Simulation summary

[HSE06] PtPd2Ni5Si4 (Pm): DOS within ~0.4 eV of E_F = 0.152 states/eV per atom
[r²SCAN] Pb4S3 (C2/m): DOS within ~0.4 eV of E_F = 0.340 states/eV per atom
[HSE03] TiNbW2Al12 (Pmmm), neutral Al vacancy (site 1 of 6), 32 atoms per supercell: DOS within ~0.4 eV of E_F = 0.184 states/eV per atom
[AM05] Pd7CuAs2 (I4/mmm), Si substitutional on As, 1 of 6 replaced: DOS within ~0.4 eV of E_F = 0.473 states/eV per atom
[BEEF-vdW] In4NAs2Bi (Cm): DOS within ~0.4 eV of E_F = 0.192 states/eV per atom
[HSE12s] SrCa5Ag6 (P2/m): DOS within ~0.4 eV of E_F = 0.597 states/eV per atom
[HSE06] LaScNi10 (Pmmm): DOS within ~0.4 eV of E_F = 0.312 states/eV per atom, spin polarization near the Fermi level = -17.27 %, largest single-site spin moment (m_max) = 0.882 μB
[r²SCAN] Sc2Cu3 (I4/mmm): DOS within ~0.4 eV of E_F = 0.572 states/eV per atom, modulus of rigidity (Hill average) = 41.14 GPa, Young's modulus E in the Hill approximation = 109.1 GPa, C11 = 134.6 GPa, C12 = 95.39 GPa, C13 = 83.67 GPa
[WC] Sr9In3O2 (P-3m1): DOS within ~0.4 eV of E_F = 0.814 states/eV per atom
[r2SCAN+SOC] Lu4Ru7Ge6 (Im-3m), neutral Ru on the Lu site, 34 atoms per supercell: DOS within ~0.4 eV of E_F = 0.686 states/eV per atom
[r²SCAN] (010)-oriented RuSb surface (Pnma), slab thickness = 9.5 Å: DOS within ~0.4 eV of E_F = 0.933 states/eV per atom
[HSE06] Ca3Cu8Ga3 (P-1), neutral Ga on the Cu site (next to 3 Ca, 3 Cu and 4 Ga), 28 atoms per supercell: DOS within ~0.4 eV of E_F = 0.327 states/eV per atom